PBE run on Pt-Au-Bi-Sn compound PtAuBiSn in No. 156 (remark: doubtful: the cell and its end members may not have kept one structure) finished: mixing energy relative to Pt2BiSn and Au2BiSn in the P-6m2 structure = -2.130 meV/atom